Formula	System	Functional	Remark	log10 of the site-normalised net rate (s⁻¹) at 150 °C, parallel reactions not considered	log10 of the site-normalised net rate (s⁻¹) at 250 °C, parallel reactions not considered	log10 of the site-normalised net rate (s⁻¹) at 350 °C, parallel reactions not considered
methylated amorphous SiO2 (a model of SiOCH), with 2.8 Si-CH3 and 1.4 OH per nm²	reaction O-H* + Ru(EtCp)2 → O-Ru(EtCp)* + EtCpH (Ru(EtCp)2 = bis(ethylcyclopentadienyl)ruthenium) at a full inhibitor layer of 1,3-dimethylimidazol-2-ylidene (bound by IMe + H* → C5H9N2*; 0.7 per nm²), 1.45 nm² cell, gas at 10 Pa	transition-state theory on HSE06-D3(BJ)//r2SCAN+rVV10	not checked against measurements; one patch of a glass that a learned potential made; the slab may have a lower form; with estimated vibrations	-20.8	-16.3	-13.6
a-Si₃N₄ with 4.3 NH₂/nm² and 4.3 NH/nm²	reaction [C5H7O2]* + RuO4 → [C5H7O2]O2RuO2* at a full inhibitor layer of acetylacetone (enol) (bound by Hacac + NH2* → C5H7O2* + NH3; 3.4 per nm²), less one molecule per cell,, 10 Pa gas pressure, 1.16 nm² cell	transition-state theory on HSE06-D3(BJ)//r2SCAN+rVV10	not checked against measurements; an unconfirmed saddle; its edge-sharing tetrahedra may be unusually reactive; one patch of a glass that a learned potential made; the product can fall back, so it assumes a further step that takes 1 s; the slab has a lower form; with estimated vibrations	2.4	2.0	1.8